rock-salt sodium bromide [Fm-3m, #225] (at 6 GPa) was studied in DFT (r2SCAN), where its electron effective mass equals 0.31 m_e. Within PW91, B2O6PbSn [R-3, #148] is found to have an electron effective mass of 0.52 m_e. GeO4Zr [P-4m2, #115] was studied in WC, where its electron effective mass equals 0.26 m_e. sodium lutetium sulfide (NaLuS2) [R-3m, #166] (+3.6% shear strain between [1-100] and [11-20]) was studied in DFT-LDA (remark: doubtful), where its electron effective mass equals 0.45 m_e.